Compound  Space group  Functional  Remark  ΔE_mix vs. C2/m GaAl₅As₆ and C2/m GaAl₅P₆ [meV atom⁻¹]
monoclinic GaAl₅As₅P  Cm, monoclinic  DFT (LDA)  doubtful: it includes the strain energy of another functional's geometry  2.124